Formula  Symmetry  System  Theory  Remark  Result
amorphous Hf0.5Zr0.5O2 on amorphous SiO2  -  Si atom (bonded to 3 O at 1.66 to 1.70 Å and 1 Zr at 2.88 Å; 1.4 Å from the defect's centre; 0.9 Å into the amorphous SiO2 from the interface) at an O vacancy (charge 0; 0.3 Å into the amorphous Hf0.5Zr0.5O2 from the interface) in a stack  HSE06 ΔSCF  atoms' shifts narrowly missed their lab check; one small model of the interface; the frozen core made Si's shifts 12% too large in test molecules  Si 2p binding energy shift with respect to the same atom without the defect -1.39 eV
wurtzite AlN  P63mc  O on N's site next to Zr on Al's site, charge +1, spin 1/2, about Cs symmetry, nucleus: O with 3 Al at 1.88 to 1.92 Å and 1 Zr at 2.20 Å, part of the defect, 2.2 Å from the atom with the most spin  DFT-HSE06  -  smallest-magnitude principal value of the ¹⁷O hyperfine tensor 0.62 MHz; ¹⁷O A-tensor eigenvalue of intermediate magnitude -0.94 MHz; oxygen-17 hyperfine interaction tensor eigenvalue farthest from zero -18.0 MHz; core spin-polarisation contribution to A_iso(¹⁷O) 3.08 MHz